Simulation summary

crystal & space group & case & theory & remark & result \\
\hline
ordered Rb0.5K1.5NaAs & P3m1 & - & PET-OMat-S (machine-learned potential) & - & lowest optical phonon frequency at Γ (imaginary shown as negative) 47.39 cm^-1 \\
Co2NiGe2 & R3m & - & HSE06 & - & atomic volume 11.7 Å³ per atom \\
NiCuAl & Amm2 & - & SevenNet-l3i5 (machine-learned potential) & - & arithmetic mean of the Voigt and Reuss shear moduli 50.56 GPa; E_VRH 133.0 GPa; ν (Hill average) 0.315; longitudinal wave speed cL in a polycrystal 5.675 km s⁻¹; S-wave velocity of the polycrystalline material 2.949 km s⁻¹; Debye temperature derived from elastic moduli 405.7 K \\
YSnSb2 & P4/mmm & - & vdW-DF2 & - & computed band gap 0.00 eV \\
LaZrBi & P4/nmm & - & WC & - & near-Fermi-level density of states (DOS, window half-width ≈ 0.4 eV) 1.028 states/eV per atom \\
MgCdZnSe3 & P1 & - & PBEsol & - & bulk modulus K 54 GPa \\
MgZr3Pt2AuAl2 & Amm2 & - & HSEsol & - & computed band gap 0.00 eV \\
ZrNbMoPd & F-43m & - & PBEsol & without LO-TO splitting & top zone-centre optical mode 209 cm^-1 \\
SrSn2S3 & I4/mmm & - & HSE06 & - & ρ_calc 4.555 g/cm^3; mean nearest-neighbor separation 2.884 Å; lattice parameter a 4.161 Å; c 17.74 Å; mean Sr-site bond distance (CN = 6) 2.968 Å \\
Sr3VPO8 & R3m & - & HISS & - & computed Eg^dir 6.619 eV; hole effective mass (harmonic mean over directions) 2.378 m_0; arithmetic mean of the Voigt and Reuss shear moduli 42.36 GPa; E_VRH 110.5 GPa; elastic stiffness constant C11 139.8 GPa; elastic stiffness constant C12 61.57 GPa \\
ErInCu4 & F-43m & cell parameters taken from ErAuCu4 & LDA+U & - & net spin moment 0.50 μ_B/atom \\
MgYAuCu & F-43m & - & TM & - & enthalpy of formation -0.40 eV atom⁻¹ \\